DFT results

| formula | symmetry | method | calculated band gap Eg [eV] |
|---|---|---|---|
| orthorhombic LiBiZr₂O₆ (lithium bismuth zirconium oxide) | Pmm2, orthorhombic | r2SCAN meta-GGA | 3.04 |